DFT results

[PBEsol against the same structure] Bi2O3 (Iba2), compare: structure: PBEsol total energy minus that of the lower structure in the attempt's report = 33 meV per atom
[PBEsol against the same structure] orthorhombic ZnAl2Se4 (Amm2), compare: structure: PBEsol total energy minus that of the lower structure in the attempt's report = 42 meV per atom
[PBEsol against the same structure] orthorhombic NaOH, compare: structure: PBEsol total energy minus that of the lower structure in the attempt's report = 2 meV per atom
[PBEsol against the same structure] monoclinic Cs2CrO4 (C2/m), compare: structure: PBEsol total energy minus that of the lower structure in the attempt's report = 21 meV per atom